Computed values

CrMg6S8 [Fm-3m]
functional: r2SCAN
1D u_rms(Mg) at 0 K: 0.061 Å
1D u_rms(Cr) at 0 K: 0.059 Å
1D u_rms(S) at 0 K: 0.052 Å

CoTe2 [P-3m1]
functional: r2SCAN+rVV10
1D u_rms(Co) at 0 K: 0.043 Å
1D u_rms(Te) at 0 K: 0.038 Å

NbSmNaKO5 [P4/nmm]
functional: r2SCAN
1D u_rms(K) at 0 K: 0.069 Å
1D u_rms(Na) at 0 K: 0.058 Å
1D u_rms(Sm) at 0 K: 0.033 Å
1D u_rms(Nb) at 0 K: 0.033 Å
1D u_rms(O) at 0 K: 0.060 Å

Ni2ZrSi2 [I4/mmm]
functional: r2SCAN
1D u_rms(Zr) at 0 K: 0.036 Å
1D u_rms(Ni) at 0 K: 0.040 Å
1D u_rms(Si) at 0 K: 0.045 Å

Re3TlSe4Cl2 [P-1]
functional: r2SCAN+rVV10
1D u_rms(Tl) at 0 K: 0.051 Å
1D u_rms(Re) at 0 K: 0.027 Å
1D u_rms(Se) at 0 K: 0.040 Å
1D u_rms(Cl) at 0 K: 0.058 Å

LiUO2(AsO4)·4H2O [P4/n]
functional: r2SCAN+rVV10
1D u_rms(Li) at 0 K: 0.090 Å
1D u_rms(U) at 0 K: 0.033 Å
1D u_rms(H) at 0 K: 0.144 Å
1D u_rms(As) at 0 K: 0.040 Å
1D u_rms(O) at 0 K: 0.072 Å

AuCsS3 [C2/c]
functional: r2SCAN+rVV10
1D u_rms(Cs) at 0 K: 0.053 Å
1D u_rms(Au) at 0 K: 0.043 Å
1D u_rms(S) at 0 K: 0.062 Å

SrS3 [P-421m]
functional: r2SCAN
1D u_rms(Sr) at 0 K: 0.049 Å
1D u_rms(S) at 0 K: 0.056 Å

VMnMgF6 [P4_2nm]
functional: r2SCAN+U
1D u_rms(Mg) at 0 K: 0.051 Å
1D u_rms(Mn) at 0 K: 0.044 Å
1D u_rms(V) at 0 K: 0.041 Å
1D u_rms(F) at 0 K: 0.063 Å

GaHg2CuS4 [I-4]
functional: r2SCAN
1D u_rms(Cu) at 0 K: 0.054 Å
1D u_rms(Hg) at 0 K: 0.045 Å
1D u_rms(Ga) at 0 K: 0.044 Å
1D u_rms(S) at 0 K: 0.051 Å

Ga2Mg2Se2S3 [P-3m1]
functional: r2SCAN+rVV10
1D u_rms(Mg) at 0 K: 0.060 Å
1D u_rms(Ga) at 0 K: 0.043 Å
1D u_rms(Se) at 0 K: 0.042 Å
1D u_rms(S) at 0 K: 0.052 Å

VLaGe3 [P6_3/mmc]
functional: r2SCAN
1D u_rms(La) at 0 K: 0.035 Å
1D u_rms(V) at 0 K: 0.041 Å
1D u_rms(Ge) at 0 K: 0.040 Å

FeMgGeO4 [Imma]
functional: r2SCAN+U
1D u_rms(Mg) at 0 K: 0.049 Å
1D u_rms(Fe) at 0 K: 0.040 Å
1D u_rms(Ge) at 0 K: 0.033 Å
1D u_rms(O) at 0 K: 0.052 Å

AlNb4C3 [P6_3/mmc]
functional: r2SCAN
1D u_rms(Nb) at 0 K: 0.031 Å
1D u_rms(Al) at 0 K: 0.055 Å
1D u_rms(C) at 0 K: 0.050 Å

YScOSe2 [P4/nmm]
functional: r2SCAN
1D u_rms(Y) at 0 K: 0.038 Å
1D u_rms(Sc) at 0 K: 0.048 Å
1D u_rms(O) at 0 K: 0.054 Å
1D u_rms(Se) at 0 K: 0.045 Å

PdHgCs2Cl6 [I4/mmm]
functional: r2SCAN+rVV10
1D u_rms(Cs) at 0 K: 0.053 Å
1D u_rms(Hg) at 0 K: 0.040 Å
1D u_rms(Pd) at 0 K: 0.041 Å
1D u_rms(Cl) at 0 K: 0.068 Å

monoclinic gadolinium molybdate
functional: r2SCAN
1D u_rms(Gd) at 0 K: 0.032 Å
1D u_rms(Mo) at 0 K: 0.036 Å
1D u_rms(O) at 0 K: 0.061 Å

beryllium diphosphide (BeP2) [P2_1/c]
functional: r2SCAN
1D u_rms(Be) at 0 K: 0.064 Å
1D u_rms(P) at 0 K: 0.046 Å

BaY2O4 [Fd-3m]
functional: r2SCAN
1D u_rms(Ba) at 0 K: 0.036 Å
1D u_rms(Y) at 0 K: 0.036 Å
1D u_rms(O) at 0 K: 0.058 Å

Rb3BAs2 [C2/c]
functional: r2SCAN+rVV10
1D u_rms(Rb) at 0 K: 0.058 Å
1D u_rms(B) at 0 K: 0.068 Å
1D u_rms(As) at 0 K: 0.056 Å

LaYS3 [Pnma]
functional: r2SCAN+rVV10
1D u_rms(La) at 0 K: 0.040 Å
1D u_rms(Y) at 0 K: 0.040 Å
1D u_rms(S) at 0 K: 0.056 Å

ZnMgSi2P4 [I-4]
functional: r2SCAN
1D u_rms(Mg) at 0 K: 0.058 Å
1D u_rms(Zn) at 0 K: 0.047 Å
1D u_rms(Si) at 0 K: 0.048 Å
1D u_rms(P) at 0 K: 0.048 Å

potassium hydrogen selenite (KHSeO3) [P-1]
functional: r2SCAN
1D u_rms(K) at 0 K: 0.064 Å
1D u_rms(H) at 0 K: 0.131 Å
1D u_rms(Se) at 0 K: 0.046 Å
1D u_rms(O) at 0 K: 0.071 Å

Ga3CuAs2Te2 [P-4m2]
functional: r2SCAN+rVV10
1D u_rms(Cu) at 0 K: 0.050 Å
1D u_rms(Ga) at 0 K: 0.044 Å
1D u_rms(As) at 0 K: 0.041 Å
1D u_rms(Te) at 0 K: 0.038 Å

RuAsP [Pmn21]
functional: r2SCAN
1D u_rms(Ru) at 0 K: 0.029 Å
1D u_rms(As) at 0 K: 0.035 Å
1D u_rms(P) at 0 K: 0.042 Å

K4FrH5 [C2/m]
functional: r2SCAN+rVV10
1D u_rms(Fr) at 0 K: 0.048 Å
1D u_rms(K) at 0 K: 0.070 Å
1D u_rms(H) at 0 K: 0.175 Å

Ba3Ag2S4 [C2/m]
functional: r2SCAN+rVV10
1D u_rms(Ag) at 0 K: 0.051 Å
1D u_rms(Ba) at 0 K: 0.040 Å
1D u_rms(S) at 0 K: 0.055 Å

RaN2 [C2/c]
functional: r2SCAN
1D u_rms(Ra) at 0 K: 0.034 Å
1D u_rms(N) at 0 K: 0.066 Å

Y3CuGeSe7 [P63]
functional: r2SCAN
1D u_rms(Y) at 0 K: 0.043 Å
1D u_rms(Cu) at 0 K: 0.053 Å
1D u_rms(Ge) at 0 K: 0.040 Å
1D u_rms(Se) at 0 K: 0.043 Å

Al2TeSe4 [I4/m]
functional: r2SCAN+rVV10
1D u_rms(Al) at 0 K: 0.054 Å
1D u_rms(Te) at 0 K: 0.042 Å
1D u_rms(Se) at 0 K: 0.044 Å

IrEuKH6 [F-43m]
functional: r2SCAN
1D u_rms(K) at 0 K: 0.055 Å
1D u_rms(Eu) at 0 K: 0.039 Å
1D u_rms(Ir) at 0 K: 0.033 Å
1D u_rms(H) at 0 K: 0.140 Å

Nb2FePtSn2 [I-42d]
functional: r2SCAN
1D u_rms(Nb) at 0 K: 0.033 Å
1D u_rms(Fe) at 0 K: 0.038 Å
1D u_rms(Pt) at 0 K: 0.028 Å
1D u_rms(Sn) at 0 K: 0.032 Å